Calculated properties

Calculations on the β-MgSO4(100) surface (outermost layer half a layer of Mg, subsurface 3 O, from the bulk band edges) with HSE06 yield an ionization potential (IP) of 8.34 eV. Calculations on the (01-12) surface of 33R-SiC (space group R3m) (ending in C over Si, C, Si (out of SiC) and C, from the bulk band edges) with HSE06 yield an ionization potential (IP) of 6.58 eV. Measurements on SiC (phase not stated) find an ionisation energy of 6.46 eV (p-type; sum of electron affinity and band gap). With HSE06, we obtain for the Ag2 Ge1 Hg1 S2 Te2(001) surface (space group C2, no. 5) (outermost layer half a layer of Hg, subsurface Te, from the bulk band edges) an ionization potential (IP) of 5.45 eV. With r2SCAN, we obtain for the O12 W1 Y6(21-34) surface (space group R-3, no. 148) (outermost layer 2 O, subsurface Y6WO8, from the bulk band edges) an ionization potential (IP) of 5.67 eV. Calculations on the α-Sr2Cu(BO3)2(001) surface (outermost layer half a layer of Cu, subsurface O, from the bulk band edges) with r2SCAN yield an ionization potential (IP) of 5.04 eV. With HSE06, we obtain for the double perovskite Ba2ScNbO6(100) surface (outermost layer Ba2O2, subsurface ScNbO4, from the bulk band edges) an ionization potential (IP) of 4.52 eV. Calculations on the As1 Se3 Si1(0001) surface (space group R-3, no. 148) (outermost layer 3 Se, subsurface Si, from the bulk band edges) with HSE06 yield an ionization potential (IP) of 5.51 eV. With HSE06, we obtain for the Ag1 Al2 Cu1 Te4(101) surface (space group I-4, no. 82) (outermost layer Ag, subsurface Te, from the bulk band edges) an ionization potential (IP) of 5.41 eV. Calculations on the 2H-VS2(0001) surface (outermost layer S, subsurface V, from the bulk band edges) with r2SCAN+rVV10 yield an ionization potential (IP) of 6.00 eV. With r2SCAN, we obtain for the F6 Ir1 Zn1(0001) surface (space group R-3, no. 148) (outermost layer half a layer of Zn, subsurface 3 F, from the bulk band edges) an ionization potential (IP) of 7.87 eV. Calculations on the Ca2 O8 Sr1 V2(01-12) surface (space group R-3, no. 148) (outermost layer O, subsurface Ca, from the bulk band edges) with r2SCAN yield an ionization potential (IP) of 6.89 eV. With HSE06, we obtain for the Bi1 O6 Sb1 V1(110) surface (space group C2/c, no. 15) (outermost layer VSb, subsurface 4 O, from the bulk band edges) an ionization potential (IP) of 6.24 eV.